Calculated properties

With ωB97M-V//r2SCAN+rVV10, we obtain for the reaction O-H* + Si(OH)(OtBu)3 → O-Si(OtBu)3* + H2O (Si(OH)(OtBu)3 = tris(tert-butoxy)(hydroxy)silane) on methylated amorphous SiO2 (a model of SiOCH), with 2.8 Si-CH3 and 1.4 OH per nm² (1.45 nm² cell) (remark: not checked against measurements; one patch of a glass that a learned potential made; the slab may have a lower form) a reaction energy from the separated reactants to the adsorbed products of -1.16 eV, a reaction energy to the fully separated products, referenced to the separated reactants of -0.82 eV and a desorption energy of the gaseous by-product of 0.34 eV.

Calculations on the reaction SiHI* → SiI* + H* on Mo(321) with RPBE//rev-vdW-DF2 (remark: not checked against measurements) yield a reaction energy with each species adsorbed separately of -0.46 eV.

Calculations on the reaction SiH4* + Cl* → SiH3* + HCl* on Si-terminated TaSi2(10-12) with RPBE//rev-vdW-DF2 (remark: not checked against measurements) yield a reaction energy with each species adsorbed separately of 0.74 eV.

Calculations on the reaction Mo(NtBu)2(NMe2)2 → C12H29MoN4* + H* (by C-H scission; Mo(NtBu)2(NMe2)2 = bis(tert-butylimido)bis(dimethylamido)molybdenum) on bare Ru(0001) (1.57 nm² cell) with optB88-vdW//r2SCAN+rVV10 (remark: not checked against measurements) yield an adsorbed-product state energy with respect to the isolated reactants (with annealing of the surface) of -3.76 eV.

Calculations on the elementary step CoH* → Co* + H* on the (110) surface of CoAl with mixed Al/Co termination with rev-vdW-DF2 (remark: this method puts whole depositions too far uphill; the program warned about an electronic state) yield a reaction energy with each species adsorbed separately of -0.40 eV.

With r2SCAN+rVV10//rev-vdW-DF2, we obtain for CH₂* → CH* + H* on the Si/Ti-terminated C54-TiSi₂(131) surface (lattice parameters a < b < c) (remark: not checked against measurements) a reaction energy with each species adsorbed separately of 0.13 eV.

Calculations on the reaction [CH3][N]1[Si]2[N]([CH3])[C]12[CH3]* → cyclo[C(CH3)(NCH3)N(CH3)Si]* on Ir(111) with RPBE//rev-vdW-DF2 (remark: not checked against measurements) yield a reaction energy with each species adsorbed separately of 1.34 eV.

With r2SCAN+rVV10//rev-vdW-DF2, we obtain for breakdown of CHCHCHCH already adsorbed on N/Ti-terminated TiN(100) into CHCHCH* and CH* (remark: not checked against measurements) a reaction energy with each species adsorbed separately of 1.39 eV.

With rev-vdW-DF2//r2SCAN+rVV10, we obtain for the etch step (*Ge)(*Si)(*SiF)SiF + F2(g) → (*Ge)(*SiF)SiF2 + *SiF (F2 breaking the Si-Si back bond; Ge in place of one of the site's Si neighbours) on Si(100)-(2×1):F with one F per dimer atom (periodic slab with a lateral area of 1.18 nm²) (remark: not checked against measurements) a ΔE_rxn from isolated reactants to product of -6.82 eV.

With optB88-vdW//rev-vdW-DF2, we obtain for the hydrogen-transfer step NH₃* + Me-amd* → NH₂* + HMe-amd* over Ni(111) (HMe-amd: N,N'-dimethylacetamidine, Me-amd: N,N'-dimethylacetamidinate) (remark: not checked against measurements) a reaction energy with each species adsorbed separately of 0.36 eV.

Calculations on the reaction Ru(CH3C(CH2)C(CH2)CH2)(CO)3* → Ru(CO)3* + CH3C(CH2)C(CH2)CH2* on Ru/Si-terminated CsCl-type RuSi(110) with rev-vdW-DF2 (remark: this method puts whole depositions too far uphill) yield a reaction energy with each species adsorbed separately of -0.06 eV.

With r2SCAN+rVV10//rev-vdW-DF2, we obtain for the surface reaction Al(CH₃)₂_ads → Al(CH₃)_ads + CH₃_ads over Cu(111) (remark: this method puts whole depositions too far uphill) a reaction energy with each species adsorbed separately of 0.10 eV.

With r2SCAN+rVV10, we obtain for the reaction PH3(g) → PH2* + H* (dissociative adsorption) at the two atoms of one dimer (bare Si and bare Si) on clean Si(001)-(2×1) with one top-layer Ga neighbour that is not bonded to the reaction site, at the nearest like site (2.36 nm² slab cell) (remark: not checked against measurements) an energy of reaction, from isolated reactants to product of -2.37 eV.

With r2SCAN+rVV10, we obtain for the reaction N-H* + Hf(MeCp)2Me2 → N-Hf(MeCp)2Me* + CH4 (with that N pulled off the surface in the product's settled form, so that the unit has no bond to the surface; Hf(MeCp)2Me2 = dimethylbis(methylcyclopentadienyl)hafnium) on AlN(0001) slab in which three of every four top aluminum atoms carry NH₂ and the fourth carries NH₃ (lateral cell area: 1.00 nm²) (remark: not checked against measurements; a product has no bond to the surface, and might desorb; the polar slab has an unscreened field) a reaction energy from the separated reactants to the adsorbed products of -0.14 eV, a reaction energy to the fully separated products, referenced to the separated reactants of 0.10 eV, an energy of the separated products relative to the separated reactants, with surface annealing of -0.02 eV and a desorption energy of the gaseous by-product of 0.24 eV.

With HSE06-D3(BJ)//r2SCAN+rVV10, we obtain for the reaction SiHCl3(g) → SiHCl2* + Cl* (dissociative adsorption; SiHCl2 goes to the P atom and Cl to the Si atom) at the two atoms of one dimer (bare Si and bare P) on otherwise H-terminated Si(001)-(2×1) (2.36 nm² slab cell) (remark: not checked against measurements; its electronic state is in doubt) an energy of reaction, from isolated reactants to product of -1.00 eV.

Calculations on the reaction N-H* + AlHMe2 → N-AlHMe* + CH4 (AlHMe2 = hydridodimethylaluminium) on a-Si₃N₄ slab terminated by NH₂ (4.3 nm⁻²) and NH (4.3 nm⁻²) (lateral cell area: 1.16 nm²) with ωB97M-V//r2SCAN+rVV10 (remark: not checked against measurements; its edge-sharing tetrahedra may be unusually reactive; one patch of a glass that a learned potential made; the slab has a lower form) yield a reaction energy from the separated reactants to the adsorbed products of -2.17 eV, a reaction energy to the fully separated products, referenced to the separated reactants of -1.97 eV and a desorption energy of the gaseous by-product of 0.21 eV.

Calculations on the reaction SiH3(g) + H* → SiH4(g) (abstraction by a radical) at a surface Ge atom on H-covered Ge(111) (1.25 nm² cell) with HSE06-D3(BJ)//r2SCAN+rVV10 (remark: not checked against measurements; its electronic state is in doubt) yield a reaction energy to the adsorbed product state, referenced to the separated reactants, before desorption of -1.10 eV and a desorption energy of the gaseous product of 0.25 eV.

With optB88-vdW//rev-vdW-DF2, we obtain for the reaction CoCp2* → Co(cyclo[CCHCHCHCH])(Cp)* + H* on Co/Si-terminated CoSi(100) (remark: this method puts whole depositions too far uphill) a reaction energy with each species adsorbed separately of -1.04 eV.

Calculations on the loss of one H atom from adsorbed CH₃CHO to the W(110) surface, leaving CH₃CO* and H* with RPBE//rev-vdW-DF2 (remark: not checked against measurements) yield a reaction energy with each species adsorbed separately of -0.66 eV.

With optB88-vdW//r2SCAN+rVV10, we obtain for the reaction Ru(C6H6)(chd) → C12H13Ru* + H* (by C-H scission, and then H2O leaves to the gas, taking the surface's OH with it; Ru(C6H6)(chd) = (benzene)(1,3-cyclohexadiene)ruthenium) on Cu2O(100) with 5.6 bridging OH per nm² (a model of copper's native oxide) (1.43 nm² cell) (remark: not checked against measurements) an adsorbed-product state energy with respect to the isolated reactants (with annealing of the surface) of -0.81 eV, an energy of the separated products relative to the separated reactants, with surface annealing of -0.14 eV and a desorption energy of the gaseous by-product of 0.67 eV.

Calculations on C₂H₆* → 2 CH₃* on Al/Rh-terminated RhAl(110) with r2SCAN+rVV10//rev-vdW-DF2 (remark: not checked against measurements) yield a reaction energy with each species adsorbed separately of 0.39 eV.

Calculations on the reaction MoCl5* + Si* → MoCl4* + SiCl* on Si-terminated hexagonal MoSi2(10-11) with r2SCAN+rVV10//rev-vdW-DF2 (remark: this method puts whole depositions too far uphill; the surface itself rearranges) yield a reaction energy with each species adsorbed separately of -0.20 eV.

Calculations on the reaction SiH3OC(CH3)(CHC(CH3)(O))* → SiH2OC(CH3)(CHC(CH3)(O))* + H* on Si-terminated PtSi(011) (axes b < a < c) with optB88-vdW//rev-vdW-DF2 (remark: not checked against measurements; a lower, chelated state may have been missed) yield a reaction energy with each species adsorbed separately of -0.81 eV.

With r2SCAN+rVV10, we obtain for the reaction Si-C + H2O → Si-OH + H-C of one molecule with one Si-C bond in a-SiBCN containing 8 at.% H (Si₂₈B₂₄N₅₄C₈H₁₀ cell) (mean value for 3 representative bonds) (remark: this method missed its lab check on reaction energies; the glass is a bond-switching model; this glass's gap and easiest reactions may be those of defects; many such bonds gave no path; at some sites the attacked bond doesn't fully break) a reaction energy ΔE referenced to the isolated molecule and the bare glass, negative if favorable of 1.66 eV.

Calculations on the reaction SiCl2I* → SiCl2* + I* on Si-terminated CoSi2(111) with RPBE//rev-vdW-DF2 (remark: not checked against measurements) yield a reaction energy with each species adsorbed separately of -0.40 eV.

With RPBE//rev-vdW-DF2, we obtain for breakdown of CNH₂ already adsorbed on Ni/Si-terminated NiSi(111) into NH₂* and adsorbed C (remark: not checked against measurements; the surface itself rearranges) a reaction energy with each species adsorbed separately of -0.58 eV.

Calculations on the reaction Ta((CH3)3CN)(N(CH3)2)(NH3)* → Ta((CH3)3CN)(N(CH3)2)* + NH3* on N-terminated ε-TaN(10-11) with optB88-vdW//rev-vdW-DF2 (remark: this method puts whole depositions too far uphill) yield a reaction energy with each species adsorbed separately of -0.46 eV.

Calculations on the reaction CH3CH(CH2)CH3* → CH3CH(CH)CH3* + H* on Al-terminated γ-TiAl(110) with rev-vdW-DF2 (remark: not checked against measurements) yield a reaction energy with each species adsorbed separately of -0.51 eV.

Calculations on surface decomposition of CH₃CH₂CH* to CH₃CH₂C* + H* on the Al termination of θ-CuAl₂(001) with r2SCAN+rVV10//rev-vdW-DF2 (remark: not checked against measurements) yield a reaction energy with each species adsorbed separately of 0.57 eV.

With RPBE//rev-vdW-DF2, we obtain for the reaction Zn(C2H5)F* → Zn(C2H5)* + F* on Rh(111) (remark: this method puts whole depositions too far uphill) a reaction energy with each species adsorbed separately of 0.03 eV.

With rev-vdW-DF2//r2SCAN+rVV10, we obtain for the reaction BH3(g) → BH2* + H* (dissociative adsorption) at two neighbouring atoms of a step's edge (bare Si and bare Si) on 4H-polytype SiC, (000-1) surface with bilayer steps, remaining dangling bonds terminated by H (2.62 nm² slab cell) (remark: not checked against measurements; a structure isn't fully relaxed; its electronic state is in doubt) an energy of reaction, from isolated reactants to product of -2.62 eV.

Calculations on the reaction O-H* + MoO2Cl2 → O-MoO2Cl* + HCl at a full inhibitor layer of butanethiol (bound by BuSH + OH* → C4H9S* + H2O; 3.0 per nm²), less one molecule per cell, on hydroxylated m-ZrO₂(-111) slab carrying 4.5 bridging OH per nm² (lateral cell area: 1.33 nm²) with ωB97M-V//r2SCAN+rVV10 (remark: not checked against measurements; the separated products may be too high) yield a reaction energy to the fully separated products, referenced to the separated reactants of -0.37 eV.